Zr2Au (100) surface [#139], thickness t = 8.3 Å
functional: r2SCAN
work function: 3.40 eV

Co2PdNi [#47]
functional: EAM (force field)
remark: without LO-TO splitting
highest zone-center phonon: 283 cm-1